Relaxed structures from a DFT study of an In vacancy near the interface of pseudomorphic In0.5Ga0.5As on InP(001)

They can include metastable forms and reference structures, such as a clean host or a free molecule. Learned potentials proposed many of the starting structures, and made any amorphous part.

A periodic cell (As56Ga24In71P40, charge -1), relaxed in r2SCAN:
191
Lattice="11.8138 0 0 0 11.8138 0 0 0 35.5036" pbc="T T T"
As 4.375 1.571 0.767
As 10.283 1.567 0.767
As 1.535 4.335 0.767
As 7.44 4.336 0.767
As 4.378 7.476 0.767
As 10.282 7.477 0.766
As 1.534 10.245 0.767
As 7.443 10.241 0.767
In 0.003 -0.001 2.207
In 5.909 -0.001 2.202
Ga 2.956 2.953 2.242
Ga 8.862 2.951 2.237
In 0.003 5.906 2.203
In 5.91 5.906 2.207
Ga 2.958 8.861 2.237
Ga 8.864 8.858 2.242
As 1.606 1.458 3.689
As 7.513 1.456 3.685
As 4.309 4.446 3.689
As 10.215 4.443 3.682
As 1.608 7.365 3.682
As 7.515 7.362 3.69
As 4.309 10.352 3.685
As 10.217 10.35 3.689
In 0.002 2.952 5.139
In 5.913 2.951 5.139
In 0.01 8.856 5.14
In 5.912 8.859 5.138
Ga 2.958 5.908 5.165
Ga 8.869 5.898 5.166
Ga 2.959 11.81 5.166
Ga 8.864 11.81 5.165
As 4.326 1.473 6.615
As 10.23 1.472 6.617
As 1.589 4.433 6.612
As 7.505 4.421 6.619
As 4.325 7.383 6.617
As 10.242 7.37 6.613
As 1.598 10.332 6.619
As 7.502 10.333 6.616
Ga 8.866 2.942 8.084
Ga 2.955 2.956 8.063
In 0.011 5.901 8.113
In 5.917 5.904 8.091
Ga 8.876 8.847 8.062
Ga 2.967 8.859 8.084
In 0.005 11.807 8.094
In 5.914 11.81 8.097
As 1.601 1.491 9.534
As 4.315 4.417 9.534
As 7.521 7.387 9.534
As 10.229 10.306 9.536
As 7.511 1.472 9.558
As 10.223 4.408 9.558
As 1.616 7.389 9.56
As 4.323 10.327 9.557
Ga 2.958 0.018 10.997
In 0.005 2.935 11.039
In 5.898 2.948 11.02
Ga 2.985 5.905 11.015
Ga 8.86 5.898 11.009
In 0.017 8.86 11.038
In 5.946 8.863 11.023
Ga 8.867 11.771 11.002
As 10.236 1.4 12.463
As 4.326 1.455 12.486
As 1.608 4.439 12.469
As 7.47 4.448 12.469
As 4.379 7.362 12.476
As 10.233 7.358 12.473
As 7.513 10.338 12.512
As 1.599 10.385 12.469
Ga 8.812 2.879 13.837
Ga 2.964 2.957 13.923
Ga 3.029 8.916 13.855
In 0.017 5.9 13.966
In 5.944 5.922 14.048
Ga 8.888 8.829 13.953
In 5.907 11.809 14.006
In 11.804 11.781 14.034
As 10.209 4.282 15.262
As 1.651 7.492 15.279
As 1.616 1.509 15.423
As 7.501 1.508 15.42
As 4.279 4.418 15.438
As 4.345 10.284 15.445
As 7.582 7.399 15.498
As 10.194 10.278 15.479
Ga 8.951 5.737 16.783
Ga 2.926 6.025 16.783
In 11.751 2.913 16.88
In 5.921 2.992 16.929
In 0.102 8.863 16.892
Ga 2.956 11.803 16.857
Ga 8.745 11.76 16.933
In 6.012 8.935 17.032
As 1.111 4.938 18.133
As 10.92 6.682 18.063
As 10.265 1.341 18.337
As 4.345 1.42 18.336
As 4.39 7.283 18.32
As 7.466 4.558 18.355
As 1.53 10.471 18.375
As 7.67 10.266 18.524
In 8.854 2.929 19.878
In 2.983 8.87 19.87
In 5.989 11.746 19.883
In 2.948 2.914 20.003
In 5.997 6.03 20.015
In 11.682 11.712 20.038
In 11.719 5.999 20.437
P 7.569 7.579 21.227
P 10.154 10.119 21.244
P 1.395 1.484 21.397
P 7.371 1.488 21.392
P 4.426 4.469 21.361
P 4.455 10.323 21.384
P 10.226 4.349 21.541
P 1.532 7.525 21.532
In 8.703 6.01 22.85
In 6 8.798 22.791
In 8.918 11.727 22.764
In 2.958 11.807 22.837
In 5.894 2.953 22.864
In 2.984 5.93 22.915
In 11.707 9.017 22.889
In 11.791 2.925 22.969
P 4.412 1.479 24.337
P 10.317 7.388 24.333
P 7.382 10.347 24.319
P 10.289 1.428 24.364
P 1.478 4.447 24.365
P 7.346 4.44 24.36
P 4.468 7.416 24.353
P 1.479 10.377 24.368
In 11.805 0.013 25.843
In 2.951 2.956 25.828
In 8.838 2.952 25.809
In 5.892 5.916 25.84
In 11.788 5.932 25.812
In 2.958 8.873 25.809
In 8.848 8.872 25.799
In 5.912 11.807 25.791
P 1.471 1.49 27.317
P 7.366 1.475 27.299
P 4.419 4.435 27.316
P 10.325 4.433 27.291
P 1.472 7.393 27.292
P 7.382 7.394 27.306
P 10.327 10.335 27.307
P 4.431 10.35 27.298
In 2.953 0.004 28.775
In 8.851 0.004 28.77
In 5.902 2.954 28.774
In 11.801 2.968 28.773
In 2.938 5.917 28.776
In 8.856 5.912 28.77
In 5.903 8.869 28.769
In 11.809 8.864 28.769
P 4.421 1.488 30.261
P 10.324 1.489 30.253
P 1.473 4.43 30.26
P 7.386 4.425 30.254
P 4.42 7.398 30.253
P 10.33 7.392 30.255
P 1.479 10.332 30.254
P 7.385 10.333 30.257
In 5.904 0.003 31.71
In 11.81 0.004 31.703
In 2.948 2.958 31.747
In 8.856 2.957 31.748
In 5.903 5.911 31.703
In 11.808 5.913 31.713
In 2.95 8.864 31.748
In 8.858 8.863 31.745
P 1.467 1.455 33.209
P 7.376 1.455 33.212
P 4.435 4.457 33.208
P 10.34 4.455 33.213
P 1.47 7.363 33.213
P 7.376 7.361 33.208
P 4.435 10.362 33.212
P 10.342 10.362 33.208
In 2.952 0.003 34.712
In 8.861 0 34.712
In -0.001 2.954 34.661
In 5.905 2.956 34.659
In 2.954 5.909 34.714
In 8.857 5.908 34.714
In -0.001 8.864 34.661
In 5.908 8.861 34.659

A periodic cell (As56Ga24In71P40, charge -1), relaxed in r2SCAN:
191
Lattice="11.8138 0 0 0 11.8138 0 0 0 35.5036" pbc="T T T"
As 4.371 1.572 0.767
As 10.28 1.572 0.767
As 1.532 4.337 0.767
As 7.437 4.34 0.767
As 4.372 7.477 0.767
As 10.277 7.48 0.767
As 1.528 10.245 0.767
As 7.438 10.245 0.766
In 5.904 0.002 2.203
In 11.81 0.001 2.207
Ga 2.95 2.955 2.242
Ga 8.858 2.957 2.237
In 5.904 5.909 2.207
In 11.811 5.908 2.202
Ga 2.949 8.861 2.237
Ga 8.856 8.864 2.242
As 1.597 1.462 3.689
As 7.504 1.465 3.682
As 4.3 4.45 3.689
As 10.207 4.452 3.685
As 1.597 7.369 3.685
As 7.503 7.371 3.689
As 4.298 10.357 3.682
As 10.204 10.36 3.69
In 5.905 2.956 5.139
In 11.806 2.957 5.139
In 5.896 8.866 5.14
In 11.808 8.863 5.138
Ga 2.948 0 5.165
Ga 8.851 0.01 5.166
Ga 2.947 5.911 5.166
Ga 8.856 5.911 5.165
As 4.317 1.475 6.612
As 10.215 1.487 6.619
As 1.58 4.435 6.615
As 7.49 4.436 6.617
As 4.308 7.39 6.62
As 10.217 7.389 6.616
As 1.581 10.339 6.617
As 7.478 10.352 6.614
In 5.895 0.007 8.113
In 11.803 0.004 8.092
Ga 2.95 2.952 8.064
Ga 8.854 2.966 8.084
In 5.901 5.914 8.094
In 11.806 5.911 8.098
Ga 2.939 8.863 8.084
Ga 8.844 8.874 8.062
As 1.591 1.491 9.534
As 4.304 4.417 9.534
As 7.49 7.416 9.537
As 10.198 10.335 9.534
As 7.496 1.5 9.558
As 10.208 4.437 9.559
As 1.582 7.395 9.558
As 4.29 10.333 9.56
Ga 2.92 0.002 11.015
Ga 8.858 0.01 11.01
In 0.007 2.959 11.02
In 5.9 2.974 11.039
Ga 2.948 5.89 10.998
Ga 8.852 5.951 11.002
In 5.888 8.863 11.038
In 11.773 8.86 11.023
As 4.298 1.469 12.469
As 10.248 1.46 12.47
As 1.58 4.453 12.486
As 7.484 4.508 12.463
As 4.307 7.337 12.47
As 10.205 7.384 12.512
As 1.526 10.359 12.476
As 7.486 10.364 12.474
Ga 8.907 3.029 13.838
Ga 2.941 2.951 13.923
Ga 2.877 8.806 13.856
In 5.888 0.008 13.967
In 5.916 5.941 14.035
In 11.812 5.913 14.006
Ga 8.831 8.893 13.954
In 11.774 11.799 14.048
As 7.51 1.626 15.263
As 4.253 10.232 15.281
As 1.625 1.491 15.437
As 4.289 4.4 15.422
As 10.218 4.401 15.42
As 1.56 7.437 15.445
As 7.525 7.445 15.481
As 10.136 10.323 15.5
Ga 8.768 0.173 16.785
Ga 2.976 11.699 16.784
In 11.799 2.917 16.929
In 5.967 2.997 16.879
Ga 2.948 5.918 16.858
Ga 8.974 5.962 16.934
In 5.801 8.859 16.894
In 11.708 8.787 17.033
As 4.785 0.979 18.138
As 6.795 11.044 18.065
As 1.566 4.482 18.338
As 7.455 4.566 18.337
As 1.516 10.437 18.32
As 10.256 1.35 18.355
As 4.376 7.249 18.375
As 10.053 7.451 18.525
In 8.867 2.979 19.878
In 11.736 5.971 19.883
In 2.923 8.85 19.87
In 2.975 2.976 19.991
In 6.037 6.007 20.04
In 11.725 11.691 20.017
In 6.006 11.718 20.442
P 7.566 7.602 21.242
P 10.15 10.142 21.226
P 1.482 1.439 21.36
P 4.51 4.42 21.395
P 10.349 4.419 21.392
P 1.451 7.397 21.384
P 7.495 1.559 21.542
P 4.374 10.196 21.532
In 2.949 5.911 22.836
In 8.803 5.996 22.763
In 11.719 8.923 22.79
In 0.014 2.954 22.863
In 6.014 8.704 22.889
In 9.018 11.711 22.85
In 2.921 11.792 22.915
In 5.929 2.984 22.969
P 1.494 4.428 24.337
P 10.338 7.374 24.318
P 7.403 10.334 24.332
P 4.428 1.46 24.364
P 10.375 1.468 24.36
P 7.432 4.48 24.363
P 4.428 7.344 24.367
P 1.438 10.305 24.352
In 2.955 2.952 25.828
In 8.882 2.956 25.808
In 5.915 5.894 25.843
In 11.808 5.915 25.79
In 2.949 8.847 25.808
In 8.872 8.85 25.798
In 0.015 11.805 25.84
In 5.932 11.789 25.811
P 1.488 1.472 27.316
P 7.395 1.474 27.29
P 4.436 4.418 27.316
P 10.354 4.433 27.298
P 1.475 7.371 27.297
P 7.393 7.386 27.306
P 4.434 10.328 27.291
P 10.338 10.328 27.305
In 5.919 2.939 28.773
In 0.005 2.954 28.774
In 2.954 5.904 28.774
In 8.869 5.904 28.769
In 0.004 8.852 28.768
In 5.911 8.858 28.769
In 2.968 11.805 28.775
In 8.864 11.81 28.769
P 4.434 1.477 30.259
P 10.334 1.483 30.253
P 1.486 4.42 30.26
P 7.396 4.418 30.252
P 4.427 7.39 30.254
P 10.335 7.388 30.257
P 1.487 10.323 30.252
P 7.39 10.329 30.255
In 2.959 2.949 31.747
In 8.864 2.951 31.748
In 0.002 5.905 31.709
In 5.91 5.903 31.702
In 2.956 8.857 31.748
In 8.862 8.859 31.744
In 0.004 11.81 31.702
In 5.912 11.809 31.713
P 1.472 1.451 33.208
P 7.38 1.453 33.213
P 4.439 4.453 33.208
P 10.344 4.453 33.212
P 1.472 7.359 33.212
P 7.378 7.359 33.208
P 4.436 10.358 33.213
P 10.344 10.361 33.208
In 2.953 -0.001 34.714
In 8.863 -0.001 34.713
In 0.002 2.951 34.659
In 5.907 2.953 34.661
In 2.955 5.905 34.712
In 8.86 5.908 34.712
In 5.907 8.857 34.661
In 11.812 8.86 34.659

A periodic cell (As56Ga24In71P40, net moment 1 μB), relaxed in r2SCAN:
191
Lattice="11.8138 0 0 0 11.8138 0 0 0 35.5036" pbc="T T T"
As 4.363 1.556 0.756
As 10.271 1.556 0.756
As 1.522 4.324 0.756
As 7.428 4.324 0.759
As 4.363 7.462 0.757
As 10.269 7.462 0.754
As 1.522 10.231 0.758
As 7.428 10.229 0.754
In 0.001 0 2.202
Ga 2.952 2.951 2.235
Ga 8.86 2.951 2.237
In 0 5.907 2.201
In 5.908 5.907 2.203
Ga 2.953 8.858 2.237
Ga 8.859 8.858 2.234
In 5.908 11.812 2.201
As 1.602 1.465 3.692
As 7.508 1.464 3.693
As 4.304 4.452 3.69
As 10.211 4.453 3.692
As 1.601 7.371 3.693
As 7.509 7.372 3.692
As 4.306 10.359 3.692
As 10.211 10.358 3.688
In 0.011 2.971 5.149
In 0.008 8.879 5.148
Ga 2.963 0.015 5.176
Ga 8.87 0.014 5.174
In 5.916 2.971 5.15
Ga 2.962 5.921 5.175
Ga 8.868 5.924 5.177
In 5.918 8.877 5.151
As 4.327 1.5 6.637
As 10.236 1.498 6.634
As 1.599 4.45 6.638
As 7.502 4.454 6.639
As 4.329 7.405 6.635
As 10.233 7.41 6.638
As 1.596 10.359 6.636
As 7.508 10.357 6.638
In 0.021 0.036 8.119
In 5.929 0.035 8.115
Ga 2.972 2.986 8.105
Ga 8.879 2.986 8.096
In 0.019 5.943 8.114
In 5.925 5.944 8.124
Ga 2.971 8.892 8.096
Ga 8.88 8.895 8.109
As 1.614 1.524 9.589
As 7.524 1.526 9.579
As 4.328 4.461 9.588
As 10.236 4.462 9.575
As 1.616 7.43 9.579
As 7.52 7.435 9.592
As 4.331 10.368 9.573
As 10.241 10.376 9.592
Ga 2.99 0.046 11.041
Ga 8.888 5.95 11.043
Ga 2.976 5.958 11.048
Ga 8.889 0.062 11.051
In 0.026 3.012 11.065
In 5.94 3.002 11.066
In 0.038 8.912 11.066
In 5.929 8.92 11.069
As 4.353 1.511 12.527
As 10.242 1.545 12.541
As 1.611 4.506 12.536
As 7.524 4.498 12.533
As 4.345 7.42 12.529
As 10.258 7.417 12.517
As 1.642 10.399 12.53
As 7.516 10.427 12.528
Ga 8.883 8.915 13.938
In 0.052 0.078 13.991
Ga 2.998 3.019 13.961
Ga 8.889 3.042 14.014
In 0.03 5.976 14.047
In 5.937 5.963 14.03
Ga 3.008 8.918 13.993
In 5.956 0.091 14.055
As 1.646 1.578 15.445
As 10.25 10.374 15.397
As 7.527 1.616 15.532
As 4.343 4.461 15.475
As 10.216 4.532 15.53
As 1.651 7.47 15.489
As 7.535 7.489 15.454
As 4.399 10.352 15.494
Ga 3.031 0.082 16.856
Ga 8.947 0.061 16.857
In 0.046 3.042 16.936
Ga 3.039 5.986 16.937
In 0.045 8.981 16.919
Ga 8.824 6.041 16.993
In 5.952 8.854 17.041
In 5.971 3.14 17.069
As 10.301 1.465 18.33
As 1.611 10.512 18.317
As 4.453 1.423 18.36
As 1.552 4.621 18.372
As 7.66 10.402 18.437
As 4.513 7.237 18.5
As 10.247 7.56 18.474
As 7.41 4.791 18.582
In 2.978 8.867 19.841
In 0.022 0.039 19.879
In 2.998 3.009 19.909
In 8.856 3.02 19.882
P 8.884 8.946 19.884
In 11.79 5.973 20
In 5.962 11.8 19.977
In 6.161 6.311 20.556
P 10.259 10.219 21.13
P 1.485 1.496 21.366
P 7.39 1.529 21.386
P 10.36 4.402 21.392
P 4.493 4.45 21.402
P 1.516 7.417 21.393
P 4.438 10.305 21.355
In 5.857 8.552 22.596
In 8.647 5.89 22.654
In 11.716 8.774 22.803
In 8.784 11.698 22.755
In 2.93 11.768 22.825
In 5.859 2.925 22.907
In 11.788 2.899 22.875
In 2.929 5.831 22.866
P 7.309 10.127 24.139
P 10.219 7.283 24.221
P 4.395 1.398 24.327
P 10.285 1.355 24.254
P 1.44 4.371 24.339
P 7.372 4.381 24.338
P 4.4 7.315 24.326
P 1.399 10.286 24.251
In 11.73 5.859 25.749
In 8.817 8.791 25.731
In 5.891 11.658 25.699
In 2.928 2.891 25.808
In 8.827 2.854 25.766
In 5.881 5.843 25.802
In 2.892 8.806 25.75
In 11.775 11.752 25.777
P 7.339 1.354 27.214
P 10.294 4.357 27.243
P 1.417 7.324 27.234
P 4.388 10.267 27.234
P 10.288 10.267 27.234
P 1.434 1.413 27.262
P 4.402 4.372 27.276
P 7.358 7.337 27.26
In 5.889 2.866 28.712
In 11.782 2.908 28.738
In 8.83 5.849 28.732
In 2.911 5.862 28.73
In 5.872 8.807 28.731
In 11.775 8.807 28.726
In 8.829 11.748 28.732
In 2.932 11.758 28.731
P 4.399 1.431 30.216
P 10.298 1.433 30.21
P 1.45 4.378 30.219
P 7.358 4.357 30.203
P 4.389 7.344 30.213
P 10.301 7.339 30.215
P 1.451 10.278 30.208
P 7.355 10.278 30.219
In 2.936 2.916 31.715
In 8.84 2.913 31.717
In 5.884 5.859 31.666
In 11.792 5.872 31.684
In 2.93 8.824 31.718
In 8.837 8.818 31.718
In 5.888 11.774 31.684
In 11.794 11.776 31.674
P 1.45 1.421 33.181
P 7.357 1.422 33.187
P 4.416 4.42 33.183
P 10.321 4.419 33.184
P 1.45 7.33 33.188
P 7.352 7.319 33.178
P 4.413 10.326 33.185
P 10.322 10.327 33.18
In 5.897 2.933 34.646
In 11.805 2.932 34.643
In 5.896 8.835 34.641
In 11.803 8.842 34.645
In 2.945 5.886 34.696
In 8.848 5.885 34.695
In 2.943 11.794 34.696
In 8.852 11.792 34.696

A periodic cell (As56Ga24In71P40, charge +1), relaxed in r2SCAN:
191
Lattice="11.8138 0 0 0 11.8138 0 0 0 35.5036" pbc="T T T"
As 4.363 1.56 0.76
As 10.27 1.56 0.759
As 1.521 4.327 0.76
As 7.428 4.327 0.762
As 4.363 7.466 0.76
As 10.269 7.466 0.758
As 1.521 10.235 0.761
As 7.428 10.232 0.757
In 0 0.003 2.205
In 5.907 0.001 2.204
Ga 2.951 2.954 2.239
Ga 8.858 2.954 2.24
In -0.001 5.91 2.205
In 5.906 5.909 2.207
Ga 2.951 8.861 2.24
Ga 8.858 8.861 2.238
As 1.601 1.467 3.693
As 7.507 1.466 3.693
As 4.302 4.454 3.691
As 10.209 4.456 3.692
As 1.6 7.374 3.693
As 7.507 7.374 3.692
As 4.304 10.361 3.692
As 10.209 10.362 3.689
In 0.008 2.973 5.146
In 5.913 2.973 5.148
In 0.006 8.88 5.146
In 5.916 8.879 5.149
Ga 2.961 0.017 5.174
Ga 8.868 0.016 5.173
Ga 2.96 5.923 5.174
Ga 8.866 5.926 5.175
As 4.324 1.502 6.635
As 10.234 1.501 6.632
As 1.596 4.451 6.636
As 7.5 4.455 6.636
As 4.326 7.407 6.633
As 10.231 7.412 6.635
As 1.594 10.36 6.634
As 7.506 10.358 6.636
In 0.018 0.038 8.112
In 5.926 0.035 8.107
Ga 2.968 2.986 8.098
Ga 8.876 2.987 8.09
In 0.016 5.944 8.107
In 5.922 5.945 8.117
Ga 2.969 8.893 8.09
Ga 8.877 8.896 8.103
As 1.611 1.523 9.585
As 7.52 1.526 9.573
As 4.324 4.462 9.582
As 10.232 4.464 9.57
As 1.613 7.43 9.573
As 7.518 7.434 9.587
As 4.328 10.369 9.569
As 10.238 10.378 9.586
Ga 2.986 0.045 11.032
Ga 8.886 0.062 11.04
Ga 2.971 5.957 11.037
Ga 8.884 5.95 11.034
In 0.021 3.012 11.052
In 5.935 3.002 11.051
In 0.035 8.913 11.053
In 5.927 8.919 11.057
As 4.348 1.513 12.519
As 10.238 1.547 12.533
As 1.605 4.504 12.528
As 7.518 4.496 12.525
As 4.341 7.419 12.521
As 10.255 7.421 12.51
As 1.639 10.396 12.524
As 7.514 10.425 12.52
Ga 2.989 3.016 13.945
Ga 8.883 8.918 13.924
In 0.049 0.079 13.973
In 5.953 0.09 14.035
Ga 8.881 3.04 13.998
In 0.025 5.977 14.029
In 5.929 5.959 14.014
Ga 3.006 8.914 13.978
As 1.641 1.576 15.438
As 7.533 7.485 15.438
As 10.25 10.378 15.39
As 7.525 1.607 15.523
As 4.337 4.454 15.467
As 10.207 4.534 15.517
As 1.649 7.465 15.481
As 4.394 10.355 15.481
Ga 3.028 0.081 16.842
Ga 8.948 0.063 16.846
In 0.034 3.042 16.91
Ga 3.016 5.962 16.917
In 0.05 8.986 16.899
In 5.956 3.116 17.045
Ga 8.823 6.045 16.971
In 5.966 8.871 17.008
As 10.295 1.477 18.327
As 1.605 10.519 18.312
As 4.447 1.408 18.362
As 1.532 4.612 18.369
As 4.468 7.282 18.449
As 7.664 10.401 18.433
As 10.241 7.572 18.454
As 7.405 4.774 18.553
In 2.966 8.892 19.845
In 0.015 0.046 19.865
In 2.97 2.985 19.887
In 8.813 2.997 19.868
P 8.888 8.95 19.877
In 11.791 6.011 19.97
In 5.949 11.769 19.969
In 6.031 6.259 20.396
P 10.26 10.229 21.121
P 1.489 1.474 21.369
P 7.382 1.503 21.38
P 4.45 4.43 21.386
P 10.348 4.408 21.358
P 1.522 7.414 21.388
P 4.488 10.238 21.381
In 5.955 8.464 22.582
In 11.749 8.811 22.769
In 2.961 11.741 22.819
In 8.789 11.689 22.761
In 5.84 2.903 22.858
In 11.8 2.885 22.873
In 2.925 5.831 22.874
In 8.943 5.68 23.015
P 7.314 10.118 24.138
P 4.399 1.401 24.32
P 10.281 1.362 24.251
P 1.435 4.372 24.338
P 4.407 7.324 24.307
P 10.295 7.365 24.299
P 1.406 10.297 24.254
P 7.308 4.354 24.367
In 2.905 8.817 25.747
In 5.89 11.658 25.698
In 8.835 2.835 25.796
In 2.929 2.889 25.81
In 5.849 5.883 25.835
In 11.782 5.853 25.81
In 8.794 8.83 25.782
In 11.78 11.764 25.783
P 7.331 1.352 27.219
P 10.292 4.363 27.248
P 4.393 10.273 27.235
P 10.3 10.286 27.248
P 1.437 1.418 27.265
P 4.398 4.37 27.28
P 1.446 7.344 27.253
P 7.358 7.341 27.277
In 5.887 2.872 28.728
In 11.781 8.817 28.744
In 2.935 11.762 28.741
In 11.786 2.908 28.751
In 2.921 5.863 28.755
In 8.832 5.851 28.755
In 5.87 8.818 28.751
In 8.833 11.759 28.752
P 4.399 1.434 30.22
P 10.3 1.441 30.219
P 1.45 4.382 30.225
P 7.358 4.359 30.209
P 10.305 7.346 30.219
P 4.394 7.35 30.225
P 1.456 10.286 30.215
P 7.357 10.286 30.225
In 2.936 2.919 31.727
In 8.841 2.918 31.733
In 5.888 5.863 31.681
In 11.794 5.877 31.697
In 2.931 8.829 31.734
In 8.839 8.823 31.73
In 5.888 11.78 31.697
In 11.797 11.781 31.687
P 1.451 1.426 33.186
P 7.358 1.426 33.193
P 4.416 4.424 33.187
P 10.322 4.425 33.189
P 1.45 7.334 33.192
P 7.355 7.325 33.184
P 4.415 10.332 33.191
P 10.323 10.332 33.184
In 5.897 8.839 34.649
In 5.897 2.938 34.654
In 11.804 2.937 34.651
In 2.945 5.89 34.705
In 8.849 5.889 34.705
In 11.802 8.846 34.653
In 2.943 11.798 34.705
In 8.852 11.796 34.704

A periodic cell (As56Ga24In71P40, charge -1), relaxed in r2SCAN:
191
Lattice="11.8138 0 0 0 11.8138 0 0 0 35.5036" pbc="T T T"
As 4.36 1.555 0.753
As 10.267 1.555 0.754
As 1.518 4.323 0.753
As 7.425 4.322 0.758
As 4.359 7.462 0.756
As 10.265 7.46 0.75
As 1.518 10.23 0.756
As 7.424 10.228 0.751
In 11.812 0 2.2
Ga 2.95 2.951 2.232
Ga 8.857 2.95 2.236
In 5.905 5.906 2.201
In 11.811 5.906 2.198
Ga 2.949 8.858 2.235
Ga 8.855 8.857 2.23
In 5.905 11.812 2.198
As 1.6 1.464 3.69
As 7.505 1.463 3.691
As 4.302 4.451 3.688
As 10.21 4.452 3.69
As 1.598 7.37 3.691
As 7.507 7.371 3.691
As 4.304 10.358 3.69
As 10.208 10.357 3.686
In 0.006 8.878 5.149
Ga 2.961 0.015 5.176
Ga 8.868 0.013 5.174
In 0.009 2.971 5.15
In 5.914 2.971 5.15
Ga 2.96 5.92 5.174
Ga 8.867 5.923 5.177
In 5.917 8.877 5.152
As 4.326 1.499 6.636
As 10.235 1.497 6.632
As 1.598 4.451 6.637
As 7.501 4.454 6.637
As 4.327 7.404 6.633
As 10.232 7.408 6.637
As 1.594 10.359 6.634
As 7.507 10.357 6.637
In 0.02 0.036 8.123
In 5.929 0.035 8.119
Ga 2.972 2.986 8.107
Ga 8.879 2.985 8.098
In 0.019 5.943 8.119
In 5.924 5.943 8.126
Ga 2.97 8.892 8.098
Ga 8.879 8.894 8.111
As 1.614 1.525 9.586
As 7.523 1.526 9.579
As 4.33 4.459 9.588
As 10.236 4.46 9.574
As 1.616 7.431 9.579
As 7.517 7.435 9.59
As 4.329 10.367 9.572
As 10.241 10.373 9.591
Ga 2.989 0.049 11.046
Ga 8.886 5.949 11.046
Ga 8.889 0.06 11.055
In 0.027 3.011 11.071
In 5.941 3.002 11.075
Ga 2.979 5.959 11.053
In 0.037 8.912 11.074
In 5.927 8.92 11.075
As 4.354 1.508 12.53
As 10.245 1.54 12.539
As 1.615 4.506 12.531
As 7.528 4.499 12.534
As 4.346 7.421 12.531
As 10.253 7.415 12.515
As 1.641 10.404 12.529
As 7.514 10.428 12.528
Ga 8.877 8.911 13.946
In 0.052 0.077 14.005
Ga 3.004 3.025 13.971
Ga 8.894 3.037 14.02
In 0.032 5.976 14.045
In 5.942 5.966 14.04
Ga 3.007 8.925 14
In 5.955 0.086 14.068
As 1.65 1.58 15.446
As 10.244 10.371 15.398
As 7.526 1.616 15.53
As 4.339 4.474 15.476
As 10.229 4.524 15.523
As 1.642 7.478 15.476
As 7.535 7.492 15.463
As 4.402 10.347 15.504
Ga 3.034 0.085 16.867
Ga 8.938 0.054 16.866
Ga 3.06 6.037 16.945
In 0.041 8.979 16.927
In 0.054 3.042 16.953
Ga 8.823 6.021 16.995
In 5.988 3.166 17.07
In 5.921 8.818 17.076
As 4.463 1.445 18.35
As 10.3 1.456 18.328
As 1.616 10.504 18.315
As 1.574 4.635 18.357
As 7.645 10.394 18.442
As 10.25 7.549 18.477
As 7.401 4.82 18.591
As 4.557 7.165 18.555
In 3.017 8.85 19.823
In 0.03 0.037 19.882
In 3.035 3.049 19.92
In 8.868 3.045 19.869
P 8.881 8.939 19.886
In 5.959 0.012 19.983
In 0.002 5.965 20.008
In 6.379 6.347 20.794
P 10.252 10.22 21.131
P 1.499 1.514 21.348
P 4.381 10.383 21.341
P 7.398 1.551 21.385
P 10.43 4.356 21.382
P 4.541 4.496 21.412
P 1.528 7.43 21.392
In 8.636 5.808 22.544
In 5.793 8.606 22.513
In 11.703 8.759 22.802
In 8.771 11.706 22.759
In 2.902 11.797 22.828
In 0.004 2.883 22.877
In 5.861 2.937 22.922
In 2.95 5.85 22.87
P 7.278 10.137 24.125
P 10.176 7.248 24.172
P 4.387 1.404 24.337
P 10.287 1.357 24.259
P 1.448 4.382 24.34
P 4.401 7.351 24.333
P 1.386 10.284 24.252
P 7.394 4.371 24.358
In 11.703 5.866 25.716
In 8.798 8.78 25.683
In 5.886 11.657 25.691
In 8.815 2.842 25.777
In 2.925 2.901 25.808
In 5.883 5.85 25.774
In 2.876 8.798 25.752
In 11.763 11.744 25.773
P 7.329 1.342 27.23
P 10.293 4.357 27.241
P 1.39 7.318 27.231
P 4.377 10.269 27.235
P 10.269 10.252 27.22
P 1.427 1.413 27.26
P 4.404 4.383 27.273
P 7.354 7.34 27.252
In 5.884 2.87 28.704
In 11.778 2.909 28.729
In 8.825 5.85 28.716
In 2.899 5.864 28.713
In 5.865 8.806 28.717
In 11.759 8.805 28.715
In 8.822 11.733 28.725
In 2.926 11.76 28.723
P 4.393 1.433 30.215
P 10.292 1.428 30.204
P 1.447 4.378 30.218
P 7.354 4.359 30.2
P 4.38 7.343 30.207
P 10.291 7.337 30.217
P 1.441 10.277 30.202
P 7.346 10.27 30.223
In 2.931 2.917 31.709
In 8.836 2.911 31.706
In 5.877 5.859 31.655
In 11.787 5.871 31.676
In 2.923 8.824 31.706
In 8.83 8.813 31.716
In 5.883 11.774 31.676
In 11.789 11.775 31.666
P 1.445 1.42 33.179
P 7.353 1.421 33.184
P 4.413 4.42 33.182
P 10.316 4.417 33.18
P 1.445 7.329 33.185
P 7.344 7.316 33.179
P 4.407 10.325 33.181
P 10.318 10.326 33.179
In 5.894 2.934 34.64
In 11.8 2.932 34.638
In 5.89 8.836 34.636
In 11.799 8.842 34.64
In 2.941 5.887 34.691
In 8.844 5.882 34.689
In 2.938 11.793 34.69
In 8.848 11.792 34.69
